First-principles data

| compound | case | method | remark | result |
|---|---|---|---|---|
| unsupported (-111) nanosheet comprising 5 cationic layers of m-HfO2 (P21/c) | pristine surface, (2×1) cell | LDA on r2SCAN+rVV10 geometries | not checked against measurements | γ_surf (mean of both faces) 1.40 J/m^2; energy with respect to the bulk monoclinic (P21/c) phase 380.0 meV per cation; magnitude of the vacuum-level offset between the two faces 0.00 eV |
| low-density a-InGaZnO4 (ρ = 5.24 g/cm³) | O atom (bonded to 1 In, 1 Ga and 1 Zn; 3.92 Å from the defect) at interstitial H (charge -1; as H on metal; nearest metals Zn at 1.8 Å, In at 1.9 Å, In at 2.8 Å, Ga at 2.8 Å and In at 3.1 Å) | HSE06 on r2SCAN geometries | such values missed their lab check; a learned potential made the glass; usually not the lowest form at this charge; the sign means little, as η is near 1 | ¹⁷O quadrupole coupling C_Q (eQV_zz/h) 4.59 MHz |